Simulation summary

formula  symmetry  method  magnetization M [Bohr magnetons per atom]
Pd4PtGaAs  P4/mmm  r2SCAN  0.00
TaVH3  P4/nmm  r2SCAN  0.00
Lu4Se5  I4/m  r2SCAN  0.00
YNiC  P4/mmm  r2SCAN  0.00
NaBH4  P42/nmc  r2SCAN  0.00
Li2Pt2H3  Cmmm  r2SCAN  0.00
CaMg3Pd2  P6/mmm  PBEsol  0.00
Cs2BeMnCl6  Fm-3m  r2SCAN+rVV10  0.00
Li2CaSn2  I4/mmm  PBE  0.00
KBaInBr4  Cc  r2SCAN+rVV10  0.00
HfZrNi  Fmmm  r2SCAN  0.00
palladium diantimonide  Fm-3m  r2SCAN  0.00